alpha-quartz SiO2 in P3221, Hf on Si's site next to interstitial H, in its lowest form at each charge | HSE06 (remark: not checked against measurements) | algebraically smallest eigenvalue of Pij, the elastic dipole tensor, in the -1 charge state with EF at the valence-band edge (positive if the crystal expands): 2.1 eV | middle of the three eigenvalues of the elastic dipole P, charge state q = -1, Fermi level pinned at the VBM, P > 0 for expansion: 5.9 eV | P_max(q = -1, EF = E_VBM), largest eigenvalue of the elastic dipole tensor (positive = expansion): 10.0 eV
β-carborundum, complex of a C-on-Si antisite and a C-on-Si antisite (CSi–CSi), lowest formation energy configuration for each q | HSE06 (remark: the pair may not be bound; not checked against measurements) | lowest principal elastic dipole moment at charge 0 (positive sign: defect expands the lattice): -29.7 eV | middle principal value of the elastic dipole tensor Pij at q = 0 (positive = expands the crystal): -28.9 eV | P1 in the 0 charge state (elastic dipole principal values ordered P1 ≥ P2 ≥ P3, positive for dilatation of the crystal): -27.6 eV
α-Al2O3 in R-3c, C on Al's site next to Mg on Al's site, in its lowest form at each charge | r2SCAN (remark: the supercell may bias an open shell's anisotropy; not checked against measurements) | algebraically smallest eigenvalue of Pij, the elastic dipole tensor, in the +1 charge state with EF at the valence-band edge (positive if the crystal expands): 1.3 eV | middle of the three eigenvalues of the elastic dipole P, charge state q = +1, Fermi level pinned at the VBM, P > 0 for expansion: 5.7 eV | P_max(q = +1, EF = E_VBM), largest eigenvalue of the elastic dipole tensor (positive = expansion): 23.4 eV
baddeleyite-type hafnium(IV) oxide, complex of In on the Hf site and Nb on the Hf site (InHf–NbHf), lowest formation energy configuration for each q | DD-r2SCAN (remark: the supercell may bias an open shell's anisotropy; not checked against measurements) | algebraically smallest eigenvalue of Pij, the elastic dipole tensor, in the -1 charge state with EF at the valence-band edge (positive if the crystal expands): 0.2 eV | middle of the three eigenvalues of the elastic dipole P, charge state q = -1, Fermi level pinned at the VBM, P > 0 for expansion: 2.9 eV | P_max(q = -1, EF = E_VBM), largest eigenvalue of the elastic dipole tensor (positive = expansion): 5.6 eV
c-elemental silicon, complex of a substitutional Zn atom and a substitutional Zn atom (ZnSi–ZnSi), lowest formation energy configuration for each q | DD-r2SCAN (remark: the spin is unsure) | lowest principal elastic dipole moment at charge 0 (positive sign: defect expands the lattice): -3.0 eV | middle principal value of the elastic dipole tensor Pij at q = 0 (positive = expands the crystal): 6.3 eV | P1 in the 0 charge state (elastic dipole principal values ordered P1 ≥ P2 ≥ P3, positive for dilatation of the crystal): 6.3 eV
wurtzite gallium mononitride, complex of Fe on the Ga site and Ge on the Ga site (FeGa–GeGa), lowest formation energy configuration for each q | DD-r2SCAN (remark: not checked against measurements) | lowest principal elastic dipole moment at charge 0 (positive sign: defect expands the lattice): 1.1 eV | middle principal value of the elastic dipole tensor Pij at q = 0 (positive = expands the crystal): 1.9 eV | P1 in the 0 charge state (elastic dipole principal values ordered P1 ≥ P2 ≥ P3, positive for dilatation of the crystal): 3.5 eV